DFT results

* Y3Pd8Cu in Cm, neutral C interstitial, 36-atom cell, from the pure elements: DFT-r2SCAN defect formation energy 1.08 eV
* Ge3BiGaTe6 in Cm, monoclinic, neutral Ge-site vacancy (site 2 of 3), 33-atom host supercell, chemical potentials taken from the elemental phases: DFT-r2SCAN (remark: doubtful: it includes the strain energy of another functional's geometry) defect formation energy 0.64 eV
* Sc2CuGa2 intermetallic in P4/mbm, tetragonal, neutral Cu-site vacancy, 30-atom host supercell, chemical potentials taken from the elemental phases: SevenNet-l3i5 (machine-learned potential) defect formation energy 1.26 eV
* Y6Si2AsTe3 in P-1, triclinic, neutral Y-site vacancy (next to 3 Si and 3 Te), 36-atom host supercell, chemical potentials taken from the elemental phases: DFT-r2SCAN defect formation energy 4.55 eV
* EuMg2Sb2 in P-3m1, neutral Mg vacancy, 30-atom cell, from the pure elements: MACE-MPA-0 (machine-learned potential) defect formation energy 1.46 eV
* Mg3IrZn8 intermetallic in Cm, monoclinic, neutral Mg-site vacancy (next to 1 Ir, 3 Mg and 12 Zn), 36-atom host supercell, chemical potentials taken from the elemental phases: BLYP (remark: doubtful: it includes the strain energy of another functional's geometry) defect formation energy 1.08 eV
* strontium calcium iodide (Sr2CaI6), neutral I-site vacancy (next to 3 Sr) in a sheet, 45-atom host supercell, chemical potentials taken from the elemental phases: DFT-HSE06 defect formation energy 3.71 eV
* Zr5TiN6 in C2/m, neutral Zr vacancy (site 2 of 3), 36-atom cell, from the pure elements: r2SCAN+SOC (remark: doubtful: it includes the strain energy of another functional's geometry) defect formation energy 2.46 eV
* ZrPdAg intermetallic in P63/mmc, hexagonal, neutral Ag-on-Pd antisite defect, 36-atom host supercell, chemical potentials taken from the elemental phases: DFT-PBEsol (remark: doubtful: the cell's symmetry or starting geometry may have kept it from a lower structure) defect formation energy 1.32 eV
* lanthanum silver silicide (La2AgSi) in P21/m, monoclinic, neutral interstitial Si, 32-atom host supercell, chemical potentials taken from the elemental phases: DFT-PBEsol defect formation energy -0.24 eV
* Mg2YAu intermetallic in F-43m, cubic, neutral Mg-on-Y antisite defect, 32-atom host supercell, chemical potentials taken from the elemental phases: DFT-PBEsol defect formation energy 1.14 eV
* zirconium titanium tungsten silicide (ZrTiW2Si8) in C222, orthorhombic, neutral Zr-on-W antisite defect, 24-atom host supercell, chemical potentials taken from the elemental phases: DFT-r2SCAN defect formation energy -0.70 eV